We ran MS0 on orthorhombic Pt5Pd in Cmmm, no. 65 (shear strain of +1.5% between the [001] and [100] directions) and found that its density of states within about 0.2 eV of the Fermi energy is 1.633 states/eV per atom, its total energy per atom referenced to zero strain is 0.700 meV per atom and its σ_shear is 1.090 GPa. We ran r2SCAN+SOC on tetragonal Y4Sc in I4/m, no. 87 (same cell size and shape as La4Sc) and found that its density of states within about 0.2 eV of the Fermi energy is 1.947 states/eV per atom.